First-principles data

interstitial C in a bcc Mo Σ27 (1 $\bar{4}$ 1)/($\bar{1}$1 $\bar{4}$ 5) asymmetric GB with 35.4° misorientation, site no. 7 of 67 in order of increasing energy from a machine-learning potential, 0.79 solutes per nm² / r2SCAN / closest C-Mo approach: 2.07 Å / Bader charge q$_{B}$ of the C impurity: -1.53 e / Voronoi atomic volume at the carbon solute: 9.8 Å^3
gas-phase reaction TiCl(OiPr)3 → TiCl(OiPr)2 + OiPr / r2SCAN-D4//PBE0-D3(BJ) (remark: not checked against measurements) / BDE_298: 410.1 kJ/mol
gas-phase dissociative ionization e⁻ + ZnH(OMe) → Zn(OMe)⁺ + H + 2 e⁻ / PBE0-D3(BJ)//ωB97X-D3(BJ) (remark: not checked against measurements) / 0 K thermochemical threshold energy: 11.72 eV
Si(100)-(2×1) with each dimer carrying OH on one atom and H on the other, OH always on the same side of the row, reaction O-H* + O-SiH2Cl* → (O)2SiH2* + HCl (later ligand exchange; following O-H* + SiH2Cl2 → O-SiH2Cl* + HCl; the grafted Si is bonded to one O of the surface), 1.18 nm² supercell / r2SCAN+rVV10 (remark: this method missed its lab check on barriers) / barrier height: 1.09 eV / E$_{b}$,rev referenced to the adsorbed products: 0.83 eV
polar Pca2₁ orthorhombic ZrO$_{2}$, epitaxial constraint: polar phase (001), biaxial strain +3%, orientation chosen by lowest energy for this phase / r2SCAN+rVV10 / effective coordination number of zirconium: 6.5 / mean bond length around Zr: 2.155 Å / effective coordination number of oxygen: 3.3 / mean bond length around O: 2.156 Å
4 ML MoSe$_{2}$ with layer sequence (AbA)(BcB)(AbA)(BaB), stacking listed bottom to top, anions in uppercase / HSE06-D3(BJ) on r2SCAN+rVV10 geometries (remark: not checked against measurements) / change in electrostatic potential from the bottom vacuum to the top vacuum: 0.5 mV / vertical 2D polarization (up is positive): 0.004 pC/m
H-covered 4H-SiC(000$\bar{1}$) with bilayer steps, apart from the reacting sites, reaction SiH2(g) + CH3* → CH2(SiH3)* (insertion in a surface bond) at a surface Si atom at a step's edge, H* on an Si next to the site, 2.62 nm² cell / r2SCAN+rVV10 (remark: not checked against measurements) / E$_{a}$ from the adsorbed state: 0.88 eV / energy barrier of the reverse step: 2.97 eV
gaseous AsBr3⁺, doublet, cation of: arsenic tribromide / ωB97X-D3(BJ) / Hirshfeld charge q(As): 0.46 e / Hirshfeld charge on each Br atom: 0.18 e / Hirshfeld ρ$_{s}$(As): 0.42 / Hirshfeld spin population on each Br atom: 0.19
rutile TiO2, (111) film strained 50% of the way to the lattice of RhO2, space group Imma, the ideal rutile cell's axes a ≤ b, single domain at 0 K and fixed strain / PBEsol (remark: the same calculation in r2SCAN+rVV10 missed its lab check; undoped rutile TiO2 comes out much too soft) / minimum principal static relative permittivity: 138 / intermediate principal static dielectric constant: 213 / static relative permittivity ε$_{r}$ (maximum principal value): 540
bare Cu(111), ordered monolayer of the carboxylic acid C12H24O2 (R-COOH → RCOO* + ½ H2, R = undecyl) / BEEF-vdW on rev-vdW-DF2 geometries (remark: this kind of calculation missed its lab check) / most stable coverage by energy per molecule (among 3.64, 4.55 and 5.21): 3.64 molecules/nm²
isolated neutral Ga–Pb atom pair, b = 0 trajectory on the lowest electronic state found, as a function of relative translational energy / scalar-relativistic Hartree-Fock (remark: not checked against measurements; lacks spin-orbit coupling, which matters here) / minimum internuclear distance at a collision energy of 1 eV: 2.131 Å / minimum internuclear distance at a collision energy of 3 eV: 1.981 Å / minimum internuclear distance at a collision energy of 10 eV: 1.724 Å / minimum internuclear distance at a collision energy of 30 eV: 1.451 Å / minimum internuclear distance at a collision energy of 100 eV: 1.170 Å
wurtzite gallium nitride, As$_\text{N}$-H$_\text{i}$ associate, spin-polarized, total moment 1 μB at charge state 0 and 0 μB at charge state -1, not the lowest-energy structure but a metastable one at charge state 0 / DD-r2SCAN + one-dimensional multiphonon theory with HSE06 coupling (remark: one charge is never the lowest (negative U); such values missed their lab check badly, and real capture can be far faster) / direct multiphonon electron capture cross-section at 300 K, charge state 0: 6.9e-16 cm²